Computed values

PBEsol run on LaFeAl4 (space group Pmma), (001) surface, 20.7 Å film finished: E_vac − EF = 3.17 eV
PBEsol run on BaPdIn (space group C2/m), (001) surface, 5.7 Å film finished: E_vac − EF = 2.18 eV
PBEsol run on Pd₅Ag₄(100) (space group I4/mmm, no. 139), 4.2 Å thick film finished: E_vac − EF = 4.61 eV
WC run on BaNi₃P₂(100) (space group C2/m, no. 12), 6.6 Å thick film finished: E_vac − EF = 1.92 eV
HSE06 run on WNi₃Zn₂(110) (space group P4/mmm, no. 123), 3.8 Å thick film finished: E_vac − EF = 4.22 eV
PBEsol run on Ca₃Ni₄In₄, (001) slab, ≈8-Å-thick layer with the outermost In substituted by Zn, indices in the ordered crystal's lattice basis finished: E_vac − EF = 3.95 eV
r2SCAN run on Ca5Pd4Ag (space group P4/mmm), (110) surface, 5.0 Å film finished: E_vac − EF = 2.77 eV
PBEsol run on Mg₈Bi(101) (space group I4/mmm, no. 139), 12.1 Å thick film finished: E_vac − EF = 3.56 eV